First-principles data

Calculations on InGa3As4 (space group Amm2) with WC yield a volume per atom of 25.6 Å³/atom. With WC, we obtain for 2H-YCuO2 (space group P63/mmc) (+1.6% biaxial strain in the (10-10) plane) a theoretical band gap of 2.63 eV. As measured, unstrained YCuO2 (phase not stated) has an optical gap of 3.5 eV. With SevenNet-l3i5 (machine-learned potential), we obtain for LuTaO4 (space group Cmc2_1, No. 36) an E_form of -3.20 eV/atom. Calculations on Sc2RuAg2 (space group I4/mmm, No. 139) with PET-OMat-S (machine-learned potential) yield an E_form of -0.44 eV/atom.